Simulation summary

crystal; symmetry; system; theory; remark; result; experiment
orthorhombic Ti-Ru-Ni-Zn compound TiRuNiZn; Pmmm; -; optPBE-vdW; -; "density of electronic states g(E) within roughly 0.2 eV on either side of the Fermi level 0.257 states/eV per atom; mean magnitude of the group velocity on the Fermi surface 3.381 10⁵ m/s"; -
orthorhombic Ag-Au-In compound AgAuIn₂; Amm2; -; HSEsol; doubtful: the k-mesh, or the interpolation on it, may be too coarse; "density of electronic states g(E) within roughly 0.2 eV on either side of the Fermi level 0.277 states/eV per atom; mean magnitude of the group velocity on the Fermi surface 11.94 10⁵ m/s"; -
TaHfWMo; F-43m; -; TM; -; "density of electronic states g(E) within roughly 0.2 eV on either side of the Fermi level 1.154 states/eV per atom; mean magnitude of the group velocity on the Fermi surface 5.494 10⁵ m/s"; -
tetragonal cadmium magnesium telluride (CdMgTe₂); P4/mmm; -; GGA-PBEsol; -; "density of electronic states g(E) within roughly 0.2 eV on either side of the Fermi level 0.332 states/eV per atom; mean magnitude of the group velocity on the Fermi surface 4.139 10⁵ m/s"; -
Y3As2Bi; P-3m1; +0.8% biaxial strain in the (0001) plane; GGA-PBEsol; -; "density of electronic states g(E) within roughly 0.2 eV on either side of the Fermi level 0.223 states/eV per atom; strain-induced change in total energy 1.087 meV per atom; average in-plane normal stress (+ tensile, − compressive) 0.848 GPa"; -
monoclinic indium aluminum phosphide (In₂AlP₃); Cm; -; r²SCAN; -; density of electronic states g(E) within roughly 0.2 eV on either side of the Fermi level 0.301 states/eV per atom; -
orthorhombic Ti₄C₃N; Cmmm; -; r2SCAN+SOC; -; density of electronic states g(E) within roughly 0.2 eV on either side of the Fermi level 0.209 states/eV per atom; -
tetragonal TiMoCN; P4mm; -; SOGGA; -; density of electronic states g(E) within roughly 0.2 eV on either side of the Fermi level 0.516 states/eV per atom; -
orthorhombic La-Al compound La₃Al₂; Immm; -; rev-vdW-DF2; -; density of electronic states g(E) within roughly 0.2 eV on either side of the Fermi level 0.865 states/eV per atom; -
rhombohedral Ba-Mg-Ag compound Ba₂Mg₃Ag; R3̄m; -; r²SCAN; -; "density of electronic states g(E) within roughly 0.2 eV on either side of the Fermi level 0.895 states/eV per atom; polarization-averaged intraband plasma energy 3.187 eV; basal-plane Drude plasma energy ħω_p 3.062 eV; unscreened plasma frequency along c 3.422 eV; product of resistivity and electron mean free path, averaged over directions 21.01 10⁻¹⁶ Ω m²; resistivity–mean free path product in the basal plane 23.45 10⁻¹⁶ Ω m²"; -
rhombohedral TiNb₂Si₂C₅; R3m; -; r²SCAN; -; density of electronic states g(E) within roughly 0.2 eV on either side of the Fermi level 0.369 states/eV per atom; -
AgCdSeF; P4/nmm; on the lattice of AgPbSeF; GGA-PBEsol; -; density of electronic states g(E) within roughly 0.2 eV on either side of the Fermi level 0.158 states/eV per atom; -
cubic triiron aluminide (Fe₃Al); Fm3̄m; -; HSE; -; "density of electronic states g(E) within roughly 0.2 eV on either side of the Fermi level 0.479 states/eV per atom; spin polarisation of the electronic states near the Fermi level -51.92 %; maximum local spin moment 3.180 μ_B"; ordered moment 1.46 μB (D03, for Fe, 298 K, A site, neutron diffraction)
cubic Sc-Ni-Zn compound Sc₂NiZn; Fm3̄m; -; optB88-vdW; -; "density of electronic states g(E) within roughly 0.2 eV on either side of the Fermi level 0.659 states/eV per atom; mean magnitude of the group velocity on the Fermi surface 4.010 10⁵ m/s"; -
hexagonal W-Cu compound W₄Cu₃; P6/mmm; -; HSE; doubtful: the k-mesh, or the interpolation on it, may be too coarse; density of electronic states g(E) within roughly 0.2 eV on either side of the Fermi level 0.662 states/eV per atom; -
Al2In2N2PAs; Pmm2; +1% biaxial strain in the (100) plane; HSE; -; "density of electronic states g(E) within roughly 0.2 eV on either side of the Fermi level 0.071 states/eV per atom; strain-induced change in total energy 2.122 meV per atom; average in-plane normal stress (+ tensile, − compressive) 1.914 GPa"; -
TiPdCu; I4mm; -; optPBE-vdW; -; "density of electronic states g(E) within roughly 0.2 eV on either side of the Fermi level 0.662 states/eV per atom; mean magnitude of the group velocity on the Fermi surface 2.738 10⁵ m/s"; -
YCu4Ga; Cmmm; -; LDA; -; density of electronic states g(E) within roughly 0.2 eV on either side of the Fermi level 0.467 states/eV per atom; -
cubic Li-Mo-Os-Al compound LiMoOsAl; F4̄3m; -; GGA-PBEsol; -; "density of electronic states g(E) within roughly 0.2 eV on either side of the Fermi level 0.130 states/eV per atom; Voigt–Reuss–Hill shear modulus 99.23 GPa; isotropic Young's modulus in the Voigt–Reuss–Hill (VRH) scheme 255.6 GPa; elastic stiffness constant C11 281.5 GPa; elastic stiffness constant C12 160.9 GPa; elastic stiffness constant C44 138.5 GPa"; -
tetragonal Sb₂Te; P4/nmm; -; rVV10; -; density of electronic states g(E) within roughly 0.2 eV on either side of the Fermi level 0.518 states/eV per atom; -
tetragonal BaGeN₂; P4/nmm; -; HISS; -; density of electronic states g(E) within roughly 0.2 eV on either side of the Fermi level 0.071 states/eV per atom; -
BaMgAl3; I-4m2; -; r2SCAN+rVV10; -; density of electronic states g(E) within roughly 0.2 eV on either side of the Fermi level 0.343 states/eV per atom; -
CoPdNi4; P3m1; +2.4% uniaxial strain along [11-20]; SCAN+rVV10; -; "density of electronic states g(E) within roughly 0.2 eV on either side of the Fermi level 1.090 states/eV per atom; spin polarisation of the electronic states near the Fermi level -71.62 %; maximum local spin moment 1.996 μ_B"; -
trigonal PtSnTe₃S; P3m1; +1% uniaxial deformation along [112̄0]; LDA (VWN); -; density of electronic states g(E) within roughly 0.2 eV on either side of the Fermi level 0.402 states/eV per atom; -
orthorhombic Ru-Cu-Al compound RuCuAl; Fmmm; -; r2SCAN+rVV10; -; density of electronic states g(E) within roughly 0.2 eV on either side of the Fermi level 0.490 states/eV per atom; -
HgSn2ZnTe4; C2/m; -; HSE; -; density of electronic states g(E) within roughly 0.2 eV on either side of the Fermi level 0.318 states/eV per atom; -
cubic Zr-Ga compound Zr₃Ga; Pm3̄m; cell parameters taken from Zr₃Sn; PBEsol+SOC; -; "density of electronic states g(E) within roughly 0.2 eV on either side of the Fermi level 0.784 states/eV per atom; mean magnitude of the group velocity on the Fermi surface 3.325 10⁵ m/s"; -
tetragonal Mg-Ir-Ga compound MgIrGa; I4mm; +2% (001) biaxial strain; rSCAN; -; "density of electronic states g(E) within roughly 0.2 eV on either side of the Fermi level 0.443 states/eV per atom; mean magnitude of the group velocity on the Fermi surface 3.538 10⁵ m/s"; -
cubic Hf-Mo-Pt compound Hf₂MoPt; Fm3̄m; -; AM05+SOC; -; density of electronic states g(E) within roughly 0.2 eV on either side of the Fermi level 0.347 states/eV per atom; -
trigonal SnSi₆C; P3m1; -; r2SCAN+SOC; -; density of electronic states g(E) within roughly 0.2 eV on either side of the Fermi level 0.139 states/eV per atom; -
NbPt3; Pm-3m; +1% biaxial strain in the (001) plane, other dimensions held; GGA-PBEsol; -; "density of electronic states g(E) within roughly 0.2 eV on either side of the Fermi level 1.377 states/eV per atom; mean magnitude of the group velocity on the Fermi surface 2.341 10⁵ m/s; strain-induced change in total energy 5.752 meV per atom; average in-plane normal stress (+ tensile, − compressive) 5.728 GPa"; -
tetragonal Ca-Pt-In compound Ca₂PtIn; P4/mmm; -; HSE; doubtful: it relaxed to a cell whose proportions differ from the given one's by over 8%; "density of electronic states g(E) within roughly 0.2 eV on either side of the Fermi level 0.382 states/eV per atom; mean magnitude of the group velocity on the Fermi surface 7.079 10⁵ m/s; Voigt–Reuss–Hill shear modulus 21.21 GPa; isotropic Young's modulus in the Voigt–Reuss–Hill (VRH) scheme 54.52 GPa; elastic stiffness constant C11 61.80 GPa; elastic stiffness constant C12 31.93 GPa"; -